Simulation summary

When an H atom (neighbours Ga at 1.53 Å (which has 3 O); nearest O at 2.48 and 2.49 Å) at an O vacancy holding one H (charge -1; as H on metal; the missing O was bonded to 3 Ga; nearest metals Ga at 1.9 Å, Ga at 2.4 Å, Ga at 2.5 Å, Ga at 2.7 Å and Zn at 3.4 Å) in amorphous InGaZnO₄ quenched at 3 K/ps is calculated with r²SCAN (remark: such values missed their lab check, which had only other elements; a learned potential made the glass; it may ionize in a larger cell; metals trap two of the electrons, and in HSE06 such forms are almost never as stable as charge +1), the ²H NMR quadrupolar coupling parameter C_Q is 0.090 MHz and the η (EFG) is 0.04.